First-principles data

compound; theory; ideal work of separation [J m-2]; shortest nearest-neighbour distance across the interface [Å]; interfacial dipole [eV]
Fm-3m BaF2(110) on P21/m TiS3(001); r²SCAN+rVV10; 0.290; 3.23; -0.271
BaF2 (111) (Fm-3m) grown on Ge2Sb2Te5 (0001) (P-3m1), fit 2; r²SCAN+rVV10; 0.225; 3.13; -0.143